DFT results

We ran PW91 on Nb2TiMoN4 [P-3m1] (1 + 1 superlattice) and found that its theoretical Eg is 0.0 eV.
We ran r2SCAN on Ga2CO [R3m] and found that its theoretical Eg is 0.0 eV.
We ran GW (G₀W₀@PBE) on 2H-copper gallium oxide and found that its theoretical Eg is 2.1 eV. When CuGaO2 (delafossite) is measured, the optical gap is 3.6 eV (direct absorption edge).
When a sheet of tungsten diselenide (two layers, parallel, Se over W) is calculated with PBE, the theoretical Eg is 1.4 eV.